DFT results

DD-r²SCANH with spin-orbit coupling run on AgAuSe [Cmcm] finished: calculated band gap = 1.23 eV
the study of doping limits (r²SCAN, against HSE06's band edges) run on tetragonal GeK2Te4Zn [#121] finished: n-type doping limit below the conduction-band bottom = 0.11 eV
r2SCAN meta-GGA run on orthorhombic ordered Sn0.75Ge0.25O2 [#71], (010) surface finished: surface energy = 1.23 J/m²
r2SCAN meta-GGA run on trigonal OSc2 [#164], (11-20) surface finished: surface energy = 1.28 J/m²